DFT results

| Compound | System | Theory | Length of its F-Al bond to the surface (before the kick) [Å] | Bader charge of the kicked F (before the kick) [e] | Mean Bader charge of the Al bonded to it (before the kick) [e] |
|---|---|---|---|---|---|
| initially clean Al(111) surface with F at a coverage of 1.2 × 10¹⁴ cm⁻² | recoil ejection of F from the surface, momentum imparted along the outward normal to the topmost atom, F, held to the surface by 1 F-Al bond, 0.83 nm² surface cell at 0 K | r²SCAN | 1.69 | -0.89 | 1.01 |